First-principles data

According to r2SCAN+rVV10, SiMe3(OH) adsorbed on bare W(110) (non-dissociative adsorption, θ = 0.88 nm⁻²) has a shortest bond length between an O atom of the adsorbate and an W atom of the surface of 2.20 Å, a largest-magnitude change in Si-O bond length on adsorption (signed) of 0.061 Å, a largest-magnitude change in Si-C bond length on adsorption (signed) of -0.016 Å and a largest-magnitude change in O-H bond length on adsorption (signed) of 0.011 Å. According to r2SCAN+rVV10, acetic acid adsorbed on bare monoclinic WO3(001) (non-dissociative adsorption, θ = 0.92 nm⁻²) has a shortest bond length between an O atom of the adsorbate and an W atom of the surface of 2.20 Å, a shortest H-bond donated by the adsorbate (O–H···O, H···acceptor distance) of 1.73 Å, a largest-magnitude change in C-O bond length on adsorption (signed) of -0.050 Å, a largest-magnitude change in O-H bond length on adsorption (signed) of 0.025 Å and a largest change in C–C bond distance upon adsorption of -0.015 Å.